First-principles data

| compound | system | method | remark | result |
|---|---|---|---|---|
| a-In–Ga–Zn–O with cation ratio In:Ga:Zn = 10:1:1 | O atom (bonded to 2 In and 1 Ga; 3.20 Å from the defect) at an O vacancy with one H 3.1 Å away (charge -1; as H on metal; the missing O was bonded to 4 In; the metals nearest to the vacant site are In at 1.7 Å, In at 1.9 Å, In at 2.2 Å, In at 3.1 Å and In at 3.7 Å) | r2SCAN | not checked against measurements; a learned potential made the glass; it may ionize in a larger cell; metals trap two of the electrons, and in HSE06 such forms are almost never as stable as charge +1; without the cell's charged background, about 0.2 eV higher per unit of positive charge; with the core hole its sign may differ | initial-state O 1s binding-energy shift (relative to its element's mean in the defect-free film) -0.14 eV; initial-state O 1s binding-energy shift (relative to the same atom without the defect) -0.01 eV |
| a-InZnO (In:Zn = 1:5) | O atom (bonded to 1 In and 3 Zn; 2.91 Å from the defect) at an O vacancy (charge +2; the missing O was bonded to 1 In and 3 Zn; nearest metals Zn at 2.0 Å, Zn at 2.2 Å, Zn at 2.5 Å, In at 2.6 Å and In at 3.3 Å) | r2SCAN | not checked against measurements; a learned potential made the glass; without the cell's charged background, about 0.2 eV higher per unit of positive charge; with the core hole its sign may differ | initial-state O 1s binding-energy shift (relative to its element's mean in the defect-free film) 0.67 eV; initial-state O 1s binding-energy shift (relative to the same atom without the defect) 0.53 eV |
| a-In–Ga–Zn–O with cation ratio In:Ga:Zn = 2:3:1 | O atom (bonded to 1 In and 2 Ga; 3.99 Å from the defect) at interstitial H (charge -1; as a hydroxyl; nearest metals Ga at 2.1 Å, Ga at 2.3 Å, In at 2.4 Å, Zn at 2.7 Å and Zn at 3.2 Å) | r2SCAN | not checked against measurements; a learned potential made the glass; the structure isn't a minimum in HSE06; metals trap two of the electrons, and in HSE06 such forms are almost never as stable as charge +1; without the cell's charged background, about 0.2 eV higher per unit of positive charge; with the core hole its sign may differ | initial-state O 1s binding-energy shift (relative to its element's mean in the defect-free film) -0.29 eV; initial-state O 1s binding-energy shift (relative to the same atom without the defect) 0.01 eV |
| a-In–Ga–Zn–O with cation ratio In:Ga:Zn = 5:1:6 | O atom (bonded to 1 In and 3 Zn; 2.74 Å from the defect) at an O vacancy with one H 3.3 Å away (charge -1; as H on metal; the missing O was bonded to 2 In and 2 Zn; the metals nearest to the vacant site are In at 1.6 Å, Zn at 1.8 Å, Zn at 2.0 Å, Zn at 2.3 Å and Zn at 3.6 Å) | r2SCAN | not checked against measurements; a learned potential made the glass; it may ionize in a larger cell; metals trap two of the electrons, and in HSE06 such forms are almost never as stable as charge +1; without the cell's charged background, about 0.2 eV higher per unit of positive charge; with the core hole its sign may differ | initial-state O 1s binding-energy shift (relative to its element's mean in the defect-free film) -0.28 eV; initial-state O 1s binding-energy shift (relative to the same atom without the defect) 0.17 eV |
| a-GaZnO (Ga:Zn = 1:2) | O atom (bonded to 4 Zn; 3.63 Å from the defect) at an O vacancy holding two H (charge 0; as two H on metals; the missing O was bonded to 4 Zn; nearest metals Zn at 1.6 Å, Zn at 1.8 Å, Zn at 2.3 Å, Zn at 2.6 Å and Zn at 3.4 Å) | r2SCAN | not checked against measurements; a learned potential made the glass; with the core hole its sign may differ | initial-state O 1s binding-energy shift (relative to its element's mean in the defect-free film) 0.58 eV; initial-state O 1s binding-energy shift (relative to the same atom without the defect) 0.06 eV |
| amorphous InGaZnO4 of low density (5.24 g/cm³) | O atom (bonded to 1 In, 1 Ga and 1 Zn; 3.82 Å from the defect) at an O vacancy (charge +2; the missing O was bonded to 1 In and 2 Ga; nearest metals Ga at 2.0 Å, In at 2.6 Å, Zn at 2.8 Å, Ga at 2.8 Å and Ga at 3.2 Å) | r2SCAN | not checked against measurements; a learned potential made the glass; includes a lasting rearrangement of the glass; without the cell's charged background, about 0.2 eV higher per unit of positive charge; with the core hole its sign may differ | initial-state O 1s binding-energy shift (relative to its element's mean in the defect-free film) -0.11 eV; initial-state O 1s binding-energy shift (relative to the same atom without the defect) -0.01 eV |
| a-In–Ga–Zn–O with cation ratio In:Ga:Zn = 4:1:1 | O atom (bonded to 1 In and 3 Zn; 3.80 Å from the defect) at interstitial H (charge -1; as a hydroxyl; nearest metals Zn at 2.5 Å, In at 2.5 Å, In at 2.7 Å, In at 2.8 Å and In at 3.0 Å) | r2SCAN | not checked against measurements; a learned potential made the glass; metals trap two of the electrons, and in HSE06 such forms are almost never as stable as charge +1; includes a lasting rearrangement of the glass; without the cell's charged background, about 0.2 eV higher per unit of positive charge; with the core hole its sign may differ | initial-state O 1s binding-energy shift (relative to its element's mean in the defect-free film) -0.04 eV; initial-state O 1s binding-energy shift (relative to the same atom without the defect) 0.20 eV |
| amorphous Ga-Zn oxide (Ga:Zn = 2:1) | O atom (bonded to 2 Ga and 1 Zn; 3.83 Å from the defect) at an O vacancy holding one H (charge +1; as H on metal; the missing O was bonded to 3 Ga; nearest metals Ga at 1.8 Å, Ga at 1.9 Å, Ga at 2.8 Å, Ga at 3.5 Å and Ga at 3.7 Å) | r2SCAN | not checked against measurements; a learned potential made the glass; includes a lasting rearrangement of the glass; without the cell's charged background, about 0.2 eV higher per unit of positive charge; with the core hole its sign may differ | initial-state O 1s binding-energy shift (relative to its element's mean in the defect-free film) -0.20 eV; initial-state O 1s binding-energy shift (relative to the same atom without the defect) 0.02 eV |
| a-InZnO (In:Zn = 1:3) | interstitial H (charge +1) | r2SCAN | not checked against measurements; a learned potential made the glass; without the cell's charged background, about 0.2 eV higher per unit of positive charge; with the core hole its sign may differ; some sites include a lasting rearrangement of the glass | initial-state O 1s binding-energy shift (averaged over the O other than a hydroxyl's within 4 Å of the defect, relative to the same atoms without it, mean over 31 sites) 0.08 eV; initial-state O 1s binding-energy shift (averaged over the O other than a hydroxyl's within 4 Å of the defect, relative to the same atoms without it, lowest of 31 sites) -0.11 eV; initial-state O 1s binding-energy shift (averaged over the O other than a hydroxyl's within 4 Å of the defect, relative to the same atoms without it, highest of 31 sites) 0.21 eV |
| a-In–Ga–Zn–O with cation ratio In:Ga:Zn = 1:1:4 | O atom (bonded to 1 Ga and 3 Zn; to 1 Ga and 2 Zn without the defect; 2.69 Å from the defect) at interstitial H (charge -1; as H on metal; nearest metals Zn at 1.9 Å, In at 1.9 Å, Zn at 2.2 Å, Zn at 2.5 Å and Zn at 3.2 Å) | r2SCAN | not checked against measurements; a learned potential made the glass; usually not the lowest form at this charge; includes a lasting rearrangement of the glass; without the cell's charged background, about 0.2 eV higher per unit of positive charge; with the core hole its sign may differ | initial-state O 1s binding-energy shift (relative to its element's mean in the defect-free film) -0.29 eV; initial-state O 1s binding-energy shift (relative to the same atom without the defect) -0.01 eV |
| amorphous In-Ga oxide (In:Ga = 2:1) | O atom (bonded to 3 In and 1 Ga; 3.31 Å from the defect) at interstitial H (charge +1; as a hydroxyl; nearest metals Ga at 2.4 Å, In at 2.6 Å, Ga at 2.9 Å, In at 2.9 Å and In at 3.1 Å) | r2SCAN | not checked against measurements; a learned potential made the glass; without the cell's charged background, about 0.2 eV higher per unit of positive charge; with the core hole its sign may differ | initial-state O 1s binding-energy shift (relative to its element's mean in the defect-free film) 0.58 eV; initial-state O 1s binding-energy shift (relative to the same atom without the defect) 0.11 eV |
| a-InZnO (In:Zn = 5:1) | O atom (bonded to 3 In and 1 Zn; 3.66 Å from the defect) at an O vacancy (charge +2; the missing O was bonded to 2 In and 2 Zn; nearest metals Zn at 2.3 Å, In at 2.4 Å, In at 2.4 Å, Zn at 2.7 Å and In at 3.8 Å) | r2SCAN | not checked against measurements; a learned potential made the glass; without the cell's charged background, about 0.2 eV higher per unit of positive charge; with the core hole its sign may differ | initial-state O 1s binding-energy shift (relative to its element's mean in the defect-free film) 0.12 eV; initial-state O 1s binding-energy shift (relative to the same atom without the defect) 0.09 eV |
| a-In–Ga–Zn–O with cation ratio In:Ga:Zn = 2:1:3 | O atom (bonded to 2 In and 1 Zn; 2.46 Å from the defect) at an O vacancy with two H 3.6 and 3.9 Å away (charge +2; as one H on metal and a hydroxyl; the missing O was bonded to 1 In and 3 Zn; the metals nearest to the vacant site are Zn at 1.7 Å, Zn at 2.2 Å, Zn at 2.2 Å, In at 2.5 Å and Zn at 3.0 Å) | r2SCAN | not checked against measurements; a learned potential made the glass; without the cell's charged background, about 0.2 eV higher per unit of positive charge; with the core hole its sign may differ | initial-state O 1s binding-energy shift (relative to its element's mean in the defect-free film) -0.18 eV; initial-state O 1s binding-energy shift (relative to the same atom without the defect) 0.37 eV |
| a-In–Ga–Zn–O with cation ratio In:Ga:Zn = 1:4:1 | O atom (bonded to 2 Ga and 1 Zn; to 1 In, 2 Ga and 1 Zn without the defect; 1.93 Å from the defect) at an O vacancy (charge +2; the missing O was bonded to 1 In and 3 Ga; nearest metals Ga at 2.1 Å, Ga at 2.2 Å, Ga at 2.3 Å, In at 2.5 Å and Ga at 3.1 Å) | r2SCAN | not checked against measurements; a learned potential made the glass; includes a lasting rearrangement of the glass; without the cell's charged background, about 0.2 eV higher per unit of positive charge; with the core hole its sign may differ | initial-state O 1s binding-energy shift (relative to its element's mean in the defect-free film) 0.34 eV; initial-state O 1s binding-energy shift (relative to the same atom without the defect) 0.41 eV |
| a-InZnO (In:Zn = 1:1) | O atom (bonded to 2 In and 2 Zn; 3.31 Å from the defect) at an O vacancy holding one H (charge +1; as H on metal; the missing O was bonded to 1 In and 2 Zn; nearest metals Zn at 1.8 Å, In at 2.1 Å, Zn at 2.4 Å, Zn at 3.4 Å and Zn at 3.5 Å) | r2SCAN | not checked against measurements; a learned potential made the glass; the structure isn't a minimum in HSE06; without the cell's charged background, about 0.2 eV higher per unit of positive charge; with the core hole its sign may differ | initial-state O 1s binding-energy shift (relative to its element's mean in the defect-free film) 0.17 eV; initial-state O 1s binding-energy shift (relative to the same atom without the defect) 0.07 eV |
| a-InGaO (In:Ga = 1:5) | O atom (bonded to 3 Ga; to 2 Ga without the defect; 3.50 Å from the defect) at interstitial H (charge +1; as a hydroxyl; nearest metals Ga at 2.3 Å, Ga at 2.5 Å, Ga at 2.6 Å, Ga at 2.7 Å and Ga at 2.9 Å) | r2SCAN | not checked against measurements; a learned potential made the glass; without the cell's charged background, about 0.2 eV higher per unit of positive charge; with the core hole its sign may differ | initial-state O 1s binding-energy shift (relative to its element's mean in the defect-free film) -0.20 eV; initial-state O 1s binding-energy shift (relative to the same atom without the defect) 0.20 eV |